Calculated properties

Task: estimate the r2SCAN meta-GGA result for AlMn4Zr (F-43m, No. 216).
Answer: density of states at the Fermi energy 0.71 per eV per atom

Q: What does r2SCAN meta-GGA give for Ga6Ag6Ca (Immm, No. 71)?
A: The density of states at the Fermi energy is 0.30 per eV per atom.

Task: estimate the r2SCAN meta-GGA result for Mg3Zn8Ga (R3m).
Answer: density of states at the Fermi energy 0.28 per eV per atom

Q: What does r2SCAN meta-GGA give for Ga2Pt2La (P4/nmm, No. 129)?
A: The density of states at the Fermi energy is 0.67 per eV per atom.

Q: What does r2SCAN meta-GGA give for AlRu5Y2Si2 (P4/mbm, No. 127)?
A: The density of states at the Fermi energy is 0.57 per eV per atom.

Task: estimate the r²SCAN+rVV10 result for Tl3YSn2Se6 (C2/m).
Answer: density of states at the Fermi energy 0.50 per eV per atom

Task: estimate the r²SCAN+rVV10 result for Bi2MgLa (P4/nmm, No. 129).
Answer: density of states at the Fermi energy 0.36 per eV per atom

Task: estimate the r2SCAN meta-GGA result for AlPd3Ba3 (Cmcm, No. 63).
Answer: density of states at the Fermi energy 0.61 per eV per atom